First-principles data

## wurtzite Si$_{0.5}$Ge$_{0.5}$ (space group P6$_3$mc, hexagonal), +0.8% biaxial strain parallel to (10$\bar{1}$0)
Tersoff (force field) results
lowest optical phonon at the zone centre (negative if imaginary): 126.5 cm⁻¹

## ordered Ge$_{1.5}$Si$_{1.5}$P$_4$ (space group P$\bar{6}$, hexagonal)
PET-OMat-S (machine-learned potential) results
lowest optical phonon at the zone centre (negative if imaginary): -133.7 cm⁻¹